The (110) surface of Pb$_2$Os$_2$O$_7$ (space group Fd$\bar{3}$m, cubic) was studied in r²SCAN, where its E$_{surf}$ equals 0.75 J/m².
Within r²SCAN, the (20$\bar{2}$1) surface of BeSi$_2$B$_2$ (space group P6$_3$mc, hexagonal) (remark: may be polar) is found to have an E$_{surf}$ of 2.07 J/m².
The (110) surface of Ti$_3$IrO (space group Cmcm, orthorhombic) was studied in r²SCAN, where its E$_{surf}$ equals 2.22 J/m².
Within r²SCAN, the (201) surface of PtZn$_3$ (space group Cm, monoclinic) is found to have an E$_{surf}$ of 1.27 J/m².
Within r²SCAN, the (10$\bar{1}$0) surface of Be$_3$TaN$_3$ (space group P6$_3$/mmc, hexagonal) is found to have an E$_{surf}$ of 2.19 J/m².
Within r²SCAN, the (001) surface of Ni4H3 (space group I4/mmm) is found to have an E$_{surf}$ of 1.66 J/m².
Within r²SCAN, the (112) surface of Fe3Pd4 (space group C2/m) is found to have an E$_{surf}$ of 1.69 J/m².
The (112) surface of AgAlSnSe$_4$ (space group I$\bar{4}$, tetragonal) (another cut) was studied in r²SCAN (remark: may be polar), where its E$_{surf}$ equals 0.60 J/m².
The (101) surface of monoclinic CuO was studied in r2SCAN+U+rVV10, where its E$_{surf}$ equals 1.64 J/m².
The (20$\bar{1}$) surface of Ho$_2$Ge$_2$O$_7$ (space group C2/m, monoclinic) was studied in r²SCAN, where its E$_{surf}$ equals 1.12 J/m².
Within r²SCAN, the (0001) surface of KSc(CO$_3$)$_2$ (space group R$\bar{3}$c, rhombohedral) (remark: may be polar) is found to have an E$_{surf}$ of 0.95 J/m².
The (101) surface of Hf$_2$ZrTa$_2$FeOs$_6$Ir$_3$Al$_5$ (space group P1, triclinic) (no spin) was studied in r²SCAN (remark: may be polar), where its E$_{surf}$ equals 3.06 J/m².
Within r2SCAN+rVV10, the (011) surface of (CO2)(SO2F2) (space group Cmm2) is found to have an E$_{surf}$ of 0.13 J/m².
Within r2SCAN+rVV10, the (0001) surface of Ti$_{13}$Se$_8$S$_{18}$ (space group P$\bar{3}$m1, trigonal) is found to have an E$_{surf}$ of 0.19 J/m².
Within r2SCAN+rVV10, the (0001) surface of Li$_2$HgSn$_2$F$_{12}$ (space group P312, trigonal) (remark: may be polar) is found to have an E$_{surf}$ of 2.12 J/m².
The (10$\bar{1}$1) surface of SnGe$_3$Te$_4$ (space group R3m, rhombohedral) was studied in r²SCAN, where its E$_{surf}$ equals 0.22 J/m².
The (311) surface of Mg15BeO16 (space group F-43m) was studied in r²SCAN (remark: perhaps lowered by a distortion), where its E$_{surf}$ equals 0.80 J/m².
The (110) surface of MgCdZn3O5 (space group Pna21) was studied in r²SCAN, where its E$_{surf}$ equals 1.12 J/m².
The (001) surface of La2RuRhGe2 (space group P-4m2) was studied in PBEsol, where its E$_{surf}$ equals 0.49 J/m².
The (320) surface of wurtzite-derived ZnSiN$_2$ was studied in r²SCAN (remark: may be polar), where its E$_{surf}$ equals 2.36 J/m².
The (001) surface of CoNi$_{12}$Ga$_2$Sb (space group P4/mmm, tetragonal) was studied in r²SCAN, where its E$_{surf}$ equals 1.65 J/m².
The (10$\bar{1}$0) surface of Cs$_2$NaGdHF$_5$ (space group P3m1, trigonal) was studied in r²SCAN (remark: may be polar), where its E$_{surf}$ equals 0.53 J/m².
The (110) surface of YCo$_4$B$_4$ (space group P4$_2$/nmc, tetragonal) was studied in r²SCAN, where its E$_{surf}$ equals 2.41 J/m².
Within r²SCAN, the (11$\bar{2}$0) surface of Pt$_2$ZrAl (space group P6$_3$/mmc, hexagonal) is found to have an E$_{surf}$ of 2.03 J/m².
The (211) surface of Li$_2$Ag$_8$Pb$_5$Mg$_5$S$_{20}$ (space group I$\bar{4}$, tetragonal) was studied in r2SCAN+rVV10 (remark: may be polar), where its E$_{surf}$ equals 0.56 J/m².
The (110) surface of TiFe4Co4 (space group I4/mmm) was studied in r²SCAN, where its E$_{surf}$ equals 2.51 J/m².
Within r²SCAN, the (11$\bar{2}$1) surface of Ni$_6$Ge$_2$B (space group P$\bar{6}$2m, hexagonal) (no spin) is found to have an E$_{surf}$ of 1.76 J/m².
Within r²SCAN, the (100) surface of GaBAs$_2$ (space group Pna2$_1$, orthorhombic) is found to have an E$_{surf}$ of 0.76 J/m².
The (110) surface of SrIr4Zn8 (space group I4/mmm) was studied in r²SCAN, where its E$_{surf}$ equals 1.41 J/m².
Within r²SCAN, the (100) surface of VOs (space group Pm$\bar{3}$m, cubic) is found to have an E$_{surf}$ of 3.09 J/m².
The (211) surface of Cu3(BO3)2 (space group I-4) was studied in r2SCAN+U+rVV10 (remark: may be polar), where its E$_{surf}$ equals 1.08 J/m².
The (11-23) surface of Ca4Fe14O25 (space group R32) was studied in r2SCAN+U (remark: may be polar), where its E$_{surf}$ equals 1.30 J/m².